DFT results

RPBE//rev-vdW-DF2 predicts that the reaction dmap* → CH3N(CH3)CH2C(CH3)O* + H* on Ni/Si-terminated NiSi(010) (axes b < a < c) (dmap: 1-dimethylamino-2-propoxide) (remark: the barrier may be too low, as DFT didn't follow the whole path) has a transition-state energy relative to the adsorbed reactant of 1.28 eV.

RPBE//rev-vdW-DF2 gives the reaction Cu(CH₃CH(CH₂)CH₃)* → Cu* + CH₃CH(CH₂)CH₃* on Al-terminated θ-CuAl₂(001) a transition-state energy relative to the adsorbed reactant of 0.49 eV.

rev-vdW-DF2 gives *CH₂CHC → *CHCHC + *H on the N/Ti-terminated TiN(100) facet (remark: this method missed its lab check) a transition-state energy relative to the adsorbed reactant of 1.24 eV.

RPBE//rev-vdW-DF2 predicts that the reaction SiH3OC(CH3)(CHC(CH3)(O))* → acac* + SiH3* on Ir(111) (acac: acetylacetonate) (remark: a lower, chelated state may have been missed; the path may rise further; the barrier may be far too high, as the path may not begin at the reactant's lowest pose; it probably has a faster way to split; only an estimate, as no saddle converged; further bonds break past the saddle; the reactant is unbound in this method, so this means little; the top lies below the separated reactants or products) has a transition-state energy relative to the adsorbed reactant of -0.33 eV.

optB88-vdW//rev-vdW-DF2 predicts that the reaction Al(hfac)(CH3)* → Al(CH3)* + hfac* on Ru(0001) (hfac: hexafluoroacetylacetonate) (remark: the same calculation in rev-vdW-DF2 missed its lab check) has a transition-state energy relative to the adsorbed reactant of 1.26 eV.

r²SCAN+rVV10//rev-vdW-DF2 gives splitting of chemisorbed SiClF₃ into adsorbed SiClF₂ and a fluorine adatom on Si-terminated NbSi₂(10-12) (remark: the same calculation in rev-vdW-DF2 missed its lab check) a transition-state energy relative to the adsorbed reactant of 0.74 eV and a transition-state energy relative to the gas-phase reactant of 0.44 eV.

RPBE//rev-vdW-DF2 gives splitting of chemisorbed CH₃Cl into adsorbed CH₃ and a chlorine adatom on Si-terminated Mo₃Si(110) a transition-state energy relative to the adsorbed reactant of 1.07 eV and a transition-state energy relative to the gas-phase reactant of 1.15 eV.

rev-vdW-DF2 gives the reaction MoCp2Cl* → MoCp2* + Cl* on Mo(110) (remark: this method missed its lab check; the barrier may be far too high, as the path may not begin at the reactant's lowest pose) a transition-state energy relative to the adsorbed reactant of 0.66 eV.

r²SCAN+rVV10//rev-vdW-DF2 predicts that the reaction CH3CCH2* → CH2CCH2* + H* on N-terminated ε-TaN(10-11) (remark: the same calculation in rev-vdW-DF2 missed its lab check) has a transition-state energy relative to the adsorbed reactant of 0.39 eV.

rev-vdW-DF2 gives CH₃N(CH₂)CH₂C(CH₃)(O)O(a) → CH₃N(CH₂)CH₂(a) + CH₃C(O)O(a) on the copper (111) surface (remark: this method missed its lab check) a transition-state energy relative to the adsorbed reactant of 0.56 eV.

r²SCAN+rVV10//rev-vdW-DF2 gives the transfer of a single iodine atom from adsorbed Al(CH₃CH(CH₂)CH₃)I2 to the aluminum-terminated Al₃Ti(110) surface leaving adsorbed Al(CH₃CH(CH₂)CH₃)I (remark: the same calculation in rev-vdW-DF2 missed its lab check; an adsorbate has partly split) a transition-state energy relative to the adsorbed reactant of 0.06 eV.

rev-vdW-DF2 gives splitting of chemisorbed TaCl₂ into adsorbed TaCl and a chlorine adatom on Al-terminated Al₃Ta(110) (remark: this method missed its lab check) a transition-state energy relative to the adsorbed reactant of 0.68 eV.

optB88-vdW//rev-vdW-DF2 predicts that *Co(PF₃)₄ → *Co(PF₃)₃ + *PF₃ on the Si-terminated (111) facet of CoSi₂ (remark: the same calculation in rev-vdW-DF2 missed its lab check; the surface itself rearranges; the saddle is mainly another motion than the bond's breaking) has a transition-state energy relative to the adsorbed reactant of 0.58 eV.

optB88-vdW//rev-vdW-DF2 predicts that H–I bond scission of HI* to H* + I* over the Al/Co termination of CoAl(110) (remark: the same calculation in rev-vdW-DF2 missed its lab check; the saddle is mainly another motion than the bond's breaking) has a transition-state energy relative to the adsorbed reactant of 0.04 eV and a transition-state energy relative to the gas-phase reactant of -0.59 eV.

optB88-vdW//rev-vdW-DF2 gives the reaction CH3N* → CH2N* + H* on Si-terminated NiSi2(111) (remark: the same calculation in rev-vdW-DF2 missed its lab check) a transition-state energy relative to the adsorbed reactant of 0.61 eV.

optB88-vdW//rev-vdW-DF2 predicts that the reaction Ni(C2H5)Cl* → NiCl* + C2H5* on Al/Ni-terminated NiAl(110) (remark: the same calculation in rev-vdW-DF2 missed its lab check) has a transition-state energy relative to the adsorbed reactant of 0.59 eV.